{"compound": "gas-phase protonolysis TS for HfI₄ + HN(CH₃)₂ → Hf(N(CH₃)₂)I3 + HI", "system": "reaction path with spin multiplicity 1", "method": "ωB97X-D3(BJ)", "breaking hafnium–iodine bond distance [Å]": 3.41, "Mayer bond order (MBO) of the Hf–I bond being broken": 0.28, "breaking hydrogen–nitrogen bond distance [Å]": 1.85, "Mayer bond order (MBO) of the H–N bond being broken": 0.06, "distance between the Hf and N atoms of the bond being made [Å]": 2.01, "Mayer bond order of the forming Hf-N bond": 1.07}